crystal	system	functional	remark	activation energy of the reverse reaction from the separately adsorbed products [eV]
HCOOH* → CHOH* + O* on ethylbenzene-precovered Ru(10-15) (1.8 molecules/nm²)	1.69 nm² cell, PhEt: ethylbenzene	r²SCAN+rVV10//rev-vdW-DF2	the same calculation in rev-vdW-DF2 missed its lab check on clean surfaces' barriers	1.52
the reaction SiH3CH3* → CH3* + SiH3* on Si-terminated tetragonal MoSi2(112) precovered with 8.1 Cl per nm²	1.24 nm² cell	RPBE//rev-vdW-DF2	the surface itself rearranges; the layer rearranges into a higher form than its reference, and a lower one may exist; the layer has a lower arrangement that the search missed; may include a further rebuilding of the surface	2.03
reaction Si3H8* → SiH3SiH2* + SiH3* on Ru/Si-terminated CsCl-type RuSi(110) precovered with 2.1 tmm per nm²	0.97 nm² cell, tmm: trimethylenemethane	r²SCAN+rVV10//rev-vdW-DF2	the same calculation in rev-vdW-DF2 missed its lab check on clean surfaces' barriers; a bond is so stretched that an adsorbate may be little more than its pieces; the barrier may be far too high, as the path may not begin at the reactant's lowest pose; the layer rearranges into a higher form than its reference, and a lower one may exist	2.71
HCOOH(ads) → COOH(ads) + H(ads) on Mo(321) at a F precoverage of 10.8 nm⁻²	simulation cell of 1.11 nm² in the surface plane	optB88-vdW//rev-vdW-DF2	the same calculation in rev-vdW-DF2 missed its lab check on clean surfaces' barriers; the layer rearranges into a higher form than its reference, and a lower one may exist	0.67